First-principles data

With r²SCAN+U, we obtain for a Cu interstitial defect in La9Ni5O19 (Fmm2, #42) (remark: may include the filling of a band) a Cu binding energy (one added atom) of 0.37 eV.
With r²SCAN, we obtain for a Cu interstitial defect in Hf8N5 (P-4m2, #115) a Cu binding energy (one added atom) of -2.09 eV, a relaxation volume of one Cu interstitial of 12.3 Å³ and a Cu-induced change in net cell magnetic moment (one atom added) of 0.00 μ_B.
With r²SCAN+rVV10, we obtain for a Cu interstitial defect in In2Se2S (I41md, #109) (remark: may include the filling of a band) a Cu binding energy (one added atom) of -1.48 eV.
Calculations on a Cu interstitial defect in NbSiO4 (I41/amd, #141) with r²SCAN yield a Cu binding energy (one added atom) of -4.26 eV, a relaxation volume of one Cu interstitial of 11.7 Å³ and a Cu-induced change in net cell magnetic moment (one atom added) of 1 μ_B.
Calculations on a Cu interstitial defect in Fe2P-type Pd2Ge with r²SCAN yield a Cu binding energy (one added atom) of -0.63 eV, a relaxation volume of one Cu interstitial of 15.4 Å³ and a Cu-induced change in net cell magnetic moment (one atom added) of 0.00 μ_B.
Calculations on a Cu interstitial defect in Sc2GeN (P63/mmc, #194) with GGA-PBEsol yield a Cu binding energy (one added atom) of -0.57 eV, a relaxation volume of one Cu interstitial of 10.5 Å³ and a Cu-induced change in net cell magnetic moment (one atom added) of 0.00 μ_B.
With r²SCAN+rVV10, we obtain for interstitial Cu in Cd3Se2S (Cc) (remark: may include the filling of a band) a Cu binding energy (one added atom) of -1.90 eV.
With r²SCAN, we obtain for a Cu interstitial defect in ordered In0.5Al0.5O (R-3m, #166) (remark: may include the filling of a band) a Cu binding energy (one added atom) of -2.80 eV.